Simulation summary

We ran revTPSS on L10 PdAg and found that its ρ$_{0λ}$ along c is 11.71 10⁻¹⁶ Ω m².